Simulation summary

ωB97M-V/SMD//B3LYP-D4 gives the second transition state in the aqueous oxidation of the Si-As bond of SiF3-AsH2 (a cluster model of arsenic-doped silicon) by peracetic acid (3 further explicit waters, etchant at 1 mol/L, multistep oxidation; at this point: As-O forms, Si-As breaks, O-O breaks and H transfer) a Si-As WBO (bond to leaving group) of 0.72, an IAO charge on the central Si atom of 1.77 e and an IAO atomic charge on the departing As atom of -0.06 e.
ωB97M-V/SMD//B3LYP-D4 gives the second transition state in the aqueous cleavage of the Si-As bond of SiF3-AsH2 (a cluster model of arsenic-doped silicon) by HF2⁻ (3 further explicit waters, etchant at 1 mol/L, associative path; at this point: Si-F forms and H transfer) a Si-As WBO (bond to leaving group) of 0.80, an IAO charge on the central Si atom of 1.77 e, an IAO atomic charge on the departing As atom of -0.19 e and a WBI of the forming Si–F bond of 0.14.